Computed values

crystal; symmetry; functional; result
La4CoMn3O12; P-1; r2SCAN+U; "mean Bader basin volume V_Bader of La 17.4 Å^3; mean Bader basin volume V_Bader of Co 8.4 Å^3; mean Bader basin volume V_Bader of Mn 7.2 Å^3; mean Bader basin volume V_Bader of O 11.8 Å^3"
hexagonal TaRhGe; P6̄m2; HSE06; calculated band gap 0.00 eV
trigonal HgNpVI₆; P312; r2SCAN+U+rVV10; "NV (300 K) 8.3e+18 cm⁻³; ΔE to next VB (same spin) 0.98 eV; depth of the opposite-spin valence-band top below the VBM 0.17 eV"
tetragonal Cm₂ReO₅; I4/m; HSE06; "calculated smallest direct gap 2.10 eV; bandgap calculated with spin–orbit coupling (SOC) 1.92 eV"
rhombohedral MgHf; R3̄m; r2SCAN; "mean Bader basin volume V_Bader of Mg 16.7 Å^3; mean Bader basin volume V_Bader of Hf 28.9 Å^3"
monoclinic CuZrF₆; C2/m; r2SCAN shifted to the HSE06 gap; "n(589 nm) at 60° from the a axis 1.42; index of refraction for b-polarized light (589 nm) 1.44; principal refractive index at 589 nm (axis inclined 18° to c) 1.44"
monoclinic MgAl₂GeO₆; C2/c; r2SCAN; "energy above the hull (EAH) 116 meV/atom; cohesive energy 5.70 eV/atom; mass density 3.67 g/cc"
Ag5Zn4In; P4/mmm; r2SCAN; "unscreened plasma frequency 8.05 eV; √⟨v_F²⟩ 13.3 ×10⁵ m/s; ρλ 10.5 ×10⁻¹⁶ Ω m²; ħω_p,min 7.02 eV; largest principal value of ωp 8.52 eV; figure of merit ρλ along the optimal transport axis 9.53 ×10⁻¹⁶ Ω m²"